Computed values

We ran r2SCAN+U+rVV10 on monoclinic Ge2MoO6 (space group C2/c) and found that its bulk modulus K is 75 GPa. We ran r2SCAN on cubic Fe2Ga3Si (space group Fd-3m) and found that its bulk modulus K is 114 GPa.